{"formula": "NiCu", "sg": "C2/m", "case": "(001) slab, slab thickness = 7.7 Å", "xc": "DFT-r2SCAN", "remark": "doubtful: it includes the strain energy of another functional's geometry", "surface energy [J/m²]": 2.25}
{"formula": "Hf2Zr2NbS10", "sg": "P3m1", "case": "point defect P_S (site 4 of 10), substitution level 1/30", "xc": "HSE06+D3(BJ)", "density of states within about 0.4 eV of the Fermi level [states/eV per atom]": 0.235}
{"formula": "TaMo6", "sg": "R-3m", "case": "(0001) slab, slab thickness = 6.4 Å", "xc": "DFT-r2SCAN", "density of states within about 0.2 eV of the Fermi level [states/eV per atom]": 0.907}
{"formula": "ZrCrGe", "sg": "P-62m", "case": "(10-10) surface, 11.7 Å film", "xc": "DFT-HSE06", "density of states within about 0.2 eV of the Fermi level [states/eV per atom]": 0.354, "spin polarisation near the Fermi level [%]": -15.84, "largest spin moment on one atom [μB]": 3.492}
{"formula": "Mn6N", "sg": "C2/m", "case": "point defect H_i (q = 0), 28-site supercell, μ_Mn at the Mn-rich limit", "xc": "DFT-PBEsol", "remark": "doubtful: the cells may be in different spin or electronic states, so their differences needn't come from the stated change", "formation energy [eV]": 0.25}
{"formula": "Pt4Cu5", "sg": "I4/mmm", "case": "(001) slab, slab thickness = 5.7 Å", "xc": "r²SCAN+SOC", "density of states within about 0.2 eV of the Fermi level [states/eV per atom]": 0.884}
{"formula": "BeHgS2", "sg": "R3m", "case": "point defect Al_Hg, substitution level 1/13", "xc": "DFT-r2SCAN", "lattice constant a [Å]": 3.733, "lattice constant c [Å]": 19.35, "mean distance from the doped site to its 4 nearest neighbours [Å]": 2.263, "change in volume per atom [%]": -0.900}
{"formula": "Y4Ni3PdSi2", "sg": "Cm", "xc": "MS-B86bl", "density of states within about 0.4 eV of the Fermi level [states/eV per atom]": 0.658}
{"formula": "Sc4Au2CuGa", "sg": "R-3m", "case": "(11-20) slab, slab thickness = 9.4 Å", "xc": "PET-OMat-S (machine-learned potential)", "surface energy [J/m²]": 1.06}
{"formula": "Heusler TiCo2Al", "sg": "Fm-3m", "case": "Re substituting for Al, 1 in 8", "xc": "DFT-r2SCAN", "density of states within about 0.4 eV of the Fermi level [states/eV per atom]": 0.347, "spin polarisation near the Fermi level [%]": 85.70, "net spin moment of the cell [μB]": 12, "largest spin moment on one atom [μB]": 1.228}
{"formula": "La2IrAg", "sg": "R-3m", "case": "(10-10) slab, slab thickness = 12.1 Å", "xc": "DFT-HSE06", "remark": "doubtful: the cells may differ in a second way, such as a distortion that only some of them made, so their differences needn't come from the stated change", "work function [eV]": 2.72}
{"formula": "2H-BaNiO3", "sg": "P63/mmc", "case": "As substituting for Ni, 1 in 6", "xc": "DD-r²SCANH", "net spin moment of the cell [μB]": 1, "largest spin moment on one atom [μB]": 0.759}
{"formula": "WNbCr2C3", "sg": "Cm", "xc": "DFT-r2SCAN", "remark": "doubtful", "density of states within about 0.4 eV of the Fermi level [states/eV per atom]": 0.619, "spin polarisation near the Fermi level [%]": 14.48, "largest spin moment on one atom [μB]": 1.925}
{"formula": "NaCu3ZrTe2S2", "sg": "Cmm2", "xc": "DFT-PBEsol", "hole mass (harmonic mean over directions) [m_e]": 0.434, "shear modulus (Hill average) [GPa]": 21.99, "Young's modulus (Hill average) [GPa]": 56.64, "highest zone-centre vibration of the computed cell [cm⁻¹]": 431.5, "Poisson's ratio (Hill average)": 0.288, "longitudinal speed of sound in a polycrystal [km/s]": 3.803}
{"formula": "Ta3TiVC5", "sg": "R3m", "case": "point defect Hf_Ta (site 3 of 3), substitution level 1/12", "xc": "r²SCAN+SOC", "remark": "doubtful: the cells may differ in a second way, such as a distortion that only some of them made, so their differences needn't come from the stated change", "substitution energy [eV]": -0.79}
{"formula": "Sr3Ag8Sn", "sg": "Cm", "case": "neutral Ar interstitial, 36-atom cell, from the pure elements", "xc": "r²SCAN+SOC", "remark": "doubtful: it includes the strain energy of another functional's geometry", "formation energy [eV]": 3.16}